α-cristobalite SiO$_{2}$(101) surface with 4.9 single silanol groups per nm², C atom (in C10H15Sr; bonded to 3 C and Sr; one of 5 alike) of reacted Sr(C5Me5)2 (split into C10H15Sr (on O) and C10H16 (with H from the slab, with no bond to the surface)), coverage 0.61 per nm² by PBEsol ΔSCF on r2SCAN+rVV10 geometries (remark: not checked against measurements; other products may be lower) -> core-level C 1s binding-energy shift (relative to C bonded to 3 C and Sr in gaseous Sr(C5Me5)2) -0.27 eV